DFT results

According to PBEsol, the (11-20) surface of hexagonal CsMgCl3 [P63/mmc] (14.9 Å film) has an electron affinity of 1.63 eV.